compound  space group  case  method  remark  result
zirconium sulfide Zr3S  P1  -  LDA  -  DOS near E_F (about ±0.4 eV) 0.827 states/eV per atom
CuInSn intermetallic  R-3m  (11-20)-oriented surface, 8.9 Å film  HSE06  -  calculated band gap 0.00 eV
ordered In2Te0.25Se0.25S0.5  Cm  -  r²SCAN  -  average distance from Te to its 6 nearest neighbors 3.079 Å; average distance from Se to its 6 nearest neighbors 3.012 Å
CsMgI3  P63/mmc  Te substituting for I, 1 in 18  PBEsol  -  substitutional energy 2.31 eV
BeTl2SiTe4  I-42m  (100)-oriented surface, 8.3 Å film  HSE06  -  electron affinity 4.78 eV
SrMg5  P4/mmm  neutral Sr vacancy, 54-atom cell, Mg-rich  PBEsol  -  ΔE_f 1.22 eV
Zr5Mo  P4/mmm  (110) surface, 7.0 Å film  r2SCAN+SOC  -  work function 4.11 eV
SrCuGa2Al intermetallic  I-4m2  -  HSE06  -  DOS near E_F (about ±0.2 eV) 0.286 states/eV per atom
lanthanum hydride La2H5  I41/amd  (110)-oriented surface, 9.7 Å film  PET-OMat-S (machine-learned potential)  -  surface energy γ 0.73 J/m2
Nb4V2Mo3 intermetallic  P-3m1  (0001)-oriented surface, 16.3 Å film  HSE06  doubtful: it includes the strain energy of another functional's geometry  surface energy γ 3.12 J/m2
Cr6AlP  Pm-3  neutral Al vacancy, 32-atom cell  PBEsol+DMFT  -  maximum PM-phase persistent d-shell moment 0.166 Bohr magnetons; largest instantaneous d-shell magnetic moment 1.962 Bohr magnetons
rubidium potassium copper arsenide Rb3K2CuAs2  R-3m  -  optB88-vdW  -  formation energy -0.44 eV atom⁻¹